Simulation summary

Formula & Symmetry & System & Functional & Remark & Result \\
\hline
C & Fd-3m & B on C's site next to Sn on C's site, in its lowest form at each charge & DFT-HSE06 & - & minimum eigenvalue of the elastic dipole tensor P(q = +1), electron chemical potential at the VBM (positive for a defect that expands the host) 34.1 eV; intermediate principal value of the elastic dipole tensor (positive = expansive) for charge state +1, Fermi level at the VBM 55.4 eV; elastic dipole tensor, max. principal value (q = +1, E$_{F}$ at VBM, > 0 for expansion) 55.4 eV \\
α-quartz SiO2 & P3221 & Sn on Si's site next to interstitial Li, charge 0, spin 1/2, about C1 symmetry, nucleus: O with 2 Si at 1.61 Å, 3.24 Å from the atom with the most spin & DFT-HSE06 & - & oxygen-17 hyperfine interaction tensor eigenvalue closest to zero -28.0 MHz; ¹⁷O principal hyperfine coupling constant (middle by magnitude) -28.1 MHz; principal component of A(¹⁷O) with the largest absolute value -38.1 MHz; core correction A$_{1c}$ to the ¹⁷O Fermi-contact hyperfine coupling 2.04 MHz \\
surface decomposition of SiFN(CH$_{3}$)$_{2}$* to SiN(CH$_{3}$)$_{2}$* + F* on the Si termination of Mo$_{5}$Si$_{3}$(110) & - & - & r2SCAN+rVV10//rev-vdW-DF2 & the same calculation in rev-vdW-DF2 missed its lab check & E$_{a}$ from the adsorbed reactant 0.78 eV \\
amorphous Al2O3 on amorphous In3GaZn2O8 & - & O atom (bonded to 1 H at 1.00 Å and 2 In at 2.13 to 2.23 Å; bonded to the added H; 2.2 Å into the amorphous In3GaZn2O8 from the interface) at C on O's site with added H (charge +5; 0.7 Å into the amorphous In3GaZn2O8 from the interface) in a stack & HSE06 ΔSCF & atoms' shifts narrowly missed their lab check; one small model of the interface; includes a wider rearrangement of the stack; an unsure alignment; atoms move off their sites & E$_{B}$ − ⟨E$_{B}$⟩ for O 1s (average taken inside the amorphous In$_{3}$GaZn$_{2}$O$_{8}$ without the defect) 1.11 eV \\
reaction HfH(cyclo[CCHCHCHCH])Cp(NH)* → HfHCp(NH)* + cyclo[CCHCHCHCH]* on Hf/N-terminated HfN(100) & - & - & harmonic transition-state theory on RPBE//rev-vdW-DF2 & only an estimate, as no saddle converged & log10 of the forward rate coefficient in s⁻¹ at 200 °C -2.0; log10 of the forward rate coefficient in s⁻¹ at 300 °C 0.5; log10 of the forward rate coefficient in s⁻¹ at 400 °C 2.3; lg(k$_{rev}$/s⁻¹) at 300 °C, site-normalised, unit coverages 6.8 \\
TiN(100) surface without adsorbates & - & one impact of a neutral 25 eV Cl atom, incident along the normal, aimed at a point 0.1 Å from the highest Ti atom, on a line that passes 0.10 Å from Ti 0.2 Å below the top and 0.10 Å from N 2.2 Å below the top, slab at 0 K & r2SCAN molecular dynamics & not checked against measurements; one trajectory, not a mean & reflected Cl kinetic energy 1.56 eV; scattered Cl energy normalized to its incident energy 6.2 %; outgoing angle of the reflected chlorine atom with respect to the surface normal 24 °; scattering angle of reflected Cl relative to the incident direction 156 ° \\
monoclinic hafnium dioxide & P2$_{1}$/c & osmium dopant on a hafnium site, charge -1, spin 1/2, about C1 symmetry, nucleus: Hf with 7 O at 2.05 to 2.23 Å, 3.16 Å from the atom with the most spin & DFT-HSE06 & - & spin density integrated over the atom's Voronoi cell 0.000 electrons; d contribution to the site's PAW-sphere spin magnetisation -0.001 electrons \\
Ni$_{3}$Sn$_{4}$ intermetallic & C2/m & Ni3Sn4-type structure, axes b < c < a, β = 105°, in shear on (010) along [001], other stresses relaxed & DFT-r2SCAN & - & separation of the nickel–tin neighbours most extended by the load when sheared to 17.5% strain 2.916 Å; separation of the nickel–tin neighbours most extended by the load when sheared to 21% strain 3.037 Å; separation of the nickel–tin neighbours most extended by the load when sheared to 22.8% strain 3.137 Å; separation of the nickel–tin neighbours most extended by the load when sheared to 24.5% strain 3.268 Å \\
am-Al$_{2}$O$_{3}$ with a surface OH concentration of 7.2 per nm² & - & N atom (bonded to 2 C and Si, and to Al of the surface) of intact adsorbed SiH2(NEt2)2, surface coverage 0.45 nm⁻² & r2SCAN on r2SCAN+rVV10 geometries & one small patch, and a learned potential made the glass; the surface is metastable, as it has a lower form & ground-state Bader charge of N -1.56 e; Bader charge of N with the core hole (hole charge included) -1.35 e; screening electrons gained by the adsorbate with the core hole (Bader count, which overstates charge transfer) 0.12 \\
Os2Al3 & I4/mmm & free-standing 2.83 nm thick (001) film, 20 atomic layers, both faces Al-terminated and cut 1.26 Å above the next Os layer & DFT-r2SCAN & - & Fermi-level DOS per atom 0.262 states/(eV atom) \\
one Nb atom on free-standing monolayer 1H-MoSe2 with a vacancy of one Mo and three of its Se neighbours (cut from the upper face) & - & - & r2SCAN+rVV10 & not checked against measurements; leaving the opening costs more & crossing barrier from the upper face to the lower face, with the landed adatom as initial state 0.12 eV; out-of-plane diffusion barrier across the sheet from the bottom side, from the landing site 0.22 eV \\
substrate-free ZrO$_{2}$ film with a thickness of 6 cation layers, cut parallel to the (100) plane of the polar Pca21 crystal & - & polarization along c, H$_{2}$O adsorbed on both sides, 2 per side per 26 Å² surface cell & HSE06 on r2SCAN+rVV10 geometries & the same calculation in r2SCAN+rVV10 missed its lab check; the bare film is only metastable & adsorption energy per H$_{2}$O relative to the bare film (negative if favorable) -1.114 eV \\